Within DD-r²SCANH with spin-orbit coupling, NaLaSe2 (R-3m) is found to have a difference between the lowest direct and fundamental band gaps (E_dir − E_g) in DD-r2SCANH of 0.57 eV.